- calcium-doped wurtzite ZnO (8.33% of cation sites), (0001) film, +1% biaxial strain, one Zn44Ca4O48 SQS, single-domain: r²SCAN+rVV10 (remark: not checked against measurements) elastic stiffness coefficient c11 (Voigt notation) 197 GPa, elastic stiffness coefficient c12 (Voigt notation) 126 GPa, elastic stiffness coefficient c13 (Voigt notation) 110 GPa, elastic stiffness coefficient c33 (Voigt notation) 167 GPa, elastic stiffness coefficient c44 (Voigt notation) 38 GPa
- dissociative ionization of gaseous MnF by electron impact to give Mn + F⁺ + 2 e⁻: r²SCAN-D4//ωB97X-D3(BJ) (remark: not checked against measurements) minimum energy thermochemically required for the reaction at 0 K 22.69 eV
- aqueous oxidation of the Ge-Ge bond of GeH(SiH3)2-GeH3 (a cluster model of SiGe) by peracetic acid, one-step oxidation pathway at c_etchant = 1 M, model with 3 additional explicit H₂O: ωB97M-V/C-PCM//B3LYP-D4 (remark: this method missed its lab check; B3LYP-D4 and ωB97M-V disagree, so the saddle may be misplaced; probably too high, as this functional overestimates saddles with a long O-O bond; ωB97M-V's barriers for Ge and SiGe are far above those from measured etch rates) Gibbs energy of activation at 25 °C taken as the largest increase from the reactants or any preceding minimum 167.0 kJ mol⁻¹, log10(k_Eyring/s⁻¹) per bond at 25 °C with 1 mol/L etchant -16.5
- scission of surface-bound N2 to 2 surface-bound N atoms on the Co/Si termination of CoSi(100): r²SCAN+rVV10//rev-vdW-DF2 (remark: not checked against measurements; the energy of spin polarization is rev-vdW-DF2's; the slab's lower magnetic state isn't used) reaction energy at infinite separation of the adsorbed species 0.66 eV
- the gas-phase dissociation Ti(OEt)4 → Ti(OEt)3 + OEt: B2GP-PLYP-D3(BJ)//ωB97X-D3(BJ) (remark: not checked against measurements; a structure keeps a stray imaginary mode) bond dissociation energy (BDE) at 0 K 4.18 eV
- rutile magnesium fluoride, Al_Mg: r2SCAN meta-GGA unpaired-spin count for q = +1 0.0, unpaired-spin count for q = 0 1
- antipolar orthorhombic (Pbca) Hf0.5Zr0.5O2 doped with 6.25 cat.% Sc, charge-compensated by oxygen vacancies on 1.56% of the O sites, on a (111) polar-phase template at +2% epitaxial strain, in its own energetically favored orientation, one Hf15Zr15Sc2O63 quasirandom configuration: DFT (PBEsol) (remark: not checked against measurements) theoretical energy band gap (counting any defect levels) 3.6 eV
- third transition state in the aqueous cleavage of the Si-O bond of SiF3-OSi(NH2)3 (a cluster model of silicon oxynitride) by F⁻, 3 further explicit waters, etchant at 1 mol/L, associative path; at this point: H transfer: ωB97M-V/SMD//B3LYP-D4 bond order (Wiberg) of the Si–O linkage to the departing fragment 0.55, IAO net charge q(Si) of the central atom 1.96 e, leaving O atom charge (IAO) -1.03 e
- bare monoclinic HfO2(-111), Si atom (in C4H12NSi; bonded to 2 H and N, and to O of the surface) of reacted SiH2(NHtBu)2 (split into C4H12NSi (on Hf and O) and C4H10N (on Hf)), coverage 0.76 per nm²: PBEsol ΔSCF on r²SCAN+rVV10 geometries (remark: not checked against measurements; other products may be lower) core-level Si 2p3/2 binding-energy shift (relative to Si bonded to 2 H and 2 N in gaseous SiH2(NHtBu)2) 0.83 eV
- clean Si(001)-(2×1) surface, band of the wag of PH2 bonded to Si (one mode per cell) at the reacting site after the step PH3(g) → PH2* + H* (at the two atoms of one dimer (bare Si and bare Si)), slab model with a cell area of 2.4 nm²: DFT (PBEsol) (remark: the product may have lower forms) harmonic vibrational wavenumber ν̃ 611 cm-1
- gas-phase cleavage of the parent ion WClBr2⁺ into the fragment ion WClBr⁺ and atomic Br: ωB97M-V//ωB97X-D3(BJ) (remark: not checked against measurements; a ground state's spin is unsure) energy change on dissociation at 0 K 3.56 eV
- 1L-MoS2, one impact of a neutral 25 eV Xe atom, incident along the normal, on a line that passes 1.44 Å from S at the top and 1.89 Å from S at the top, slab at 0 K, at the moment of the greatest force on the projectile: r²SCAN molecular dynamics (remark: one trajectory, not a mean) total force on the impinging particle 15.2 eV/Å, projectile–nearest S distance 2.23 Å, instantaneous penetration depth of the projectile from the topmost host atom (negative above it) -1.14 Å, projectile's kinetic energy 12.80 eV
- 3C-silicon carbide (space group No. 216), Cr_Si: HSE06 hybrid DFT (remark: less sure for a partly filled d or f shell; this method missed its lab check) (+1/0) CTL above the VBM 0.15 eV, (+1/0) CTL below the CBM 2.08 eV [lab value: SiC (4H, P63mc): defect level below the conduction band 0.74 eV (for Cr, donor, deeper level)]
- amorphous In-Ga-Zn oxide (In:Ga:Zn = 4:2:3), Ga atom (bonded to 5 O; 3.57 Å from the defect) at an O vacancy (charge +2; the missing O was bonded to 2 In and 1 Ga; nearest metals In at 2.3 Å, In at 2.3 Å, Ga at 2.4 Å, Zn at 2.6 Å and Zn at 3.4 Å): r2SCAN meta-GGA (remark: such values missed their lab check; a learned potential made the glass) C_Q (e²qQ/h) of ⁷¹Ga 10.0 MHz, EFG tensor asymmetry 0.58
- uncovered (110) face of molybdenum, Si atom (bonded to 4 F) of intact adsorbed SiF4, surface coverage 0.89 nm⁻²: RPBE ΔSCF on r²SCAN+rVV10 geometries (remark: its lab check passed, but had no case like this; at best metastable, as a reacted form is lower) silicon 2p3/2 electron binding energy below the Fermi level after calibration against a single experimental peak 102.31 eV
- Al3Hf2 (space group No. 43): RPBE//rev-vdW-DF2 Δ_fH at T = 298 K within the harmonic approximation -0.417 eV atom⁻¹
- gaseous [B(SH)3]2: PBE0-D3(BJ) magnitude of the dipole moment 0.29 D, HOMO eigenvalue -7.49 eV, theoretical E_gap (HOMO-LUMO) 6.53 eV, ZPE 178.3 kJ mol⁻¹, S°_298 501 J/(mol K), ω of the strongest IR band (harmonic) 779 cm-1
- a-InGaZnO (In:Ga:Zn = 1:1:2), O atom (bonded to 1 In and 3 Zn; 3.90 Å from the defect) at an O vacancy holding two H (charge +2; as one H on metal and a hydroxyl; the missing O was bonded to 1 In, 1 Ga and 2 Zn; nearest metals In at 2.0 Å, Zn at 2.2 Å, Zn at 2.4 Å, Ga at 2.6 Å and Zn at 3.5 Å): HSE06 on r²SCAN geometries (remark: such values missed their lab check; a learned potential made the glass; includes a lasting rearrangement of the glass) ¹⁷O QCC (C_Q) -1.01 MHz
- erbium-doped wurtzite AlN (4.17% of cation sites), zero pressure, one Al46Er2N48 SQS: DFT-LDA (remark: the same calculation in r2SCAN+rVV10 missed its lab check) electromechanical coupling coefficient k_t² 8.9 %
- the gas-phase dissociation RhCp(CO)(NCMe)⁺ → RhCp(CO) + MeCN⁺, NCMe: acetonitrile: ωB97M-V//ωB97X-D3(BJ) (remark: not checked against measurements; a ground state's spin is unsure) energy change on dissociation at 0 K 7.11 eV
- the gas-phase reaction WF6 + HOSiH2OSiH2OH → W(OSiH2OSiH2OH)F5 + HF, second reactant: a molecular model of a pair of neighbouring silanols; surface modeled: silica: PW6B95-D3(BJ)//ωB97X-D3(BJ) (remark: not checked against measurements) 298 K reaction enthalpy -26.9 kJ mol⁻¹
- InGaZnO4 (space group P2/m), N on O's site next to N on O's site, Ga and Zn ordered in rows, charge +2, C1 symmetry, atom: one of the defect's two N, with 1 N, 1 Zn and 1 In as neighbours: r2SCAN meta-GGA (remark: the ground state's spin is unsure) on-site IFC along the stiffest principal axis (rest of the lattice fixed) 47.8 eV/Å², middle eigenvalue of the on-site force-constant matrix with all other atoms held fixed 13.2 eV/Å², lowest eigenvalue of the single-atom Hessian (all other atoms frozen) 3.49 eV/Å²
- one Sn atom on free-standing monolayer 1H-WS2 with two S vacancies, one in each face and as close as they can be: rev-vdW-DF2 on r²SCAN+rVV10 geometries (remark: the same calculation in r2SCAN+rVV10 missed its lab check) E_b at the lowest-energy site, relative to the free atom (positive = bound) 2.80 eV, transition-state energy relative to the isolated atom, for passage through the sheet 1.80 eV, energy at the global minimum site vs. adatom on the pristine sheet -1.77 eV, transition-state energy of through-layer migration, adatom on the pristine layer as reference 2.83 eV
- amorphous-phase Ga2O3, O atom (bonded to 4 Ga; to 3 Ga without the defect; 2.99 Å from the defect) at an O vacancy (charge 0; the missing O was bonded to 2 Ga; nearest metals Ga at 1.3 Å, Ga at 1.6 Å, Ga at 3.0 Å, Ga at 3.5 Å and Ga at 3.7 Å): r2SCAN meta-GGA (remark: such values missed their lab check; a learned potential made the glass; includes a lasting rearrangement of the glass; the sign means little, as η is near 1) ¹⁷O QCC (C_Q) 2.38 MHz, EFG tensor asymmetry 0.97